crystal	space group	functional	remark	highest optical phonon frequency at Γ [1/cm]
NiMgPd2O4	C2/m, no. 12	PET-OMat-S (machine-learned potential)	without LO-TO splitting	613
Ge3SiO8	Cmmm, no. 65	GGA-PBE	without LO-TO splitting	816